r²SCAN run on cubic perovskite KPbBr3 (space group Pm-3m) finished: hole eff. mass (directional harmonic avg.) = 0.172 mₑ, GH = 7.99 GPa, Hill-averaged Young's modulus = 21.25 GPa, C11 = 50.42 GPa, C12 = 6.10 GPa